Ta-Cu-Al compound Ta2CuAl5 in P4/mmm, No. 123, neutral Al monovacancy (VAl) (next to 8 Al and 4 Ta), 32-atom supercell, elemental reference states / GAM / E_f 4.17 eV
Al2AsSb in P3m1, (11-20) surface, 6.3 Å film / r²SCAN / surface energy 0.65 J m⁻²
RhSbS3 in P21/m / PET-MAD-S 1.6+D3(BJ) (machine-learned potential) / atomic volume 20.2 Å^3/atom
Ti2NbMo3N6 (titanium niobium molybdenum nitride) in R3, No. 146, As-for-N substitution (AsN) (site 1 of 2), 1 out of 24 / r²SCAN+SOC / DOS within ~0.4 eV of E_F 0.347 states/eV per atom
Ni5AlAs (nickel aluminum arsenide) in P4/mmm, No. 123, neutral Ni monovacancy (VNi) (10-fold site), 28-atom simulation cell / TASK / DOS within ~0.4 eV of E_F 0.367 states/eV per atom
La-Pd-Sn compound La8PdSn2 in C2/m, No. 12 / GGA-PBEsol / min. internuclear distance 2.898 Å
Mg2Cd2Se3Te in Cm, No. 8, neutral Se monovacancy (VSe) (next to 3 Cd and 1 Mg), 32-atom supercell, elemental reference states / r²SCAN / E_f 3.32 eV
GeSi2C3 in Cm, No. 8 / B1WC / theoretical widest band gap in the vicinity of the Fermi level 1.268 eV / theoretical energy separation between the highest filled and lowest empty states 1.268 eV